Simulation summary

lone Mo adatom on 3% biaxially compressed Cu(111) | transition-state theory on PBEsol with r²SCAN+rVV10's prefactor (remark: not checked against measurements; only a scale, as the barrier is under 3 kT) | rate per path of hopping in the easiest direction (25 °C): 5.3e+11 s⁻¹ | rate per path of hopping in the easiest direction (100 °C): 6e+11 s⁻¹ | rate per path of hopping in the easiest direction (250 °C): 6.9e+11 s⁻¹ | rate per path of hopping in the easiest direction (400 °C): 7.5e+11 s⁻¹